Computed values

With r²SCAN+rVV10, we obtain for MoBr2Cl in Cmc21 a volume of 25.4 Å³/atom.
With r2SCAN, we obtain for ScPtAl in P63/mmc a volume of 17.1 Å³/atom.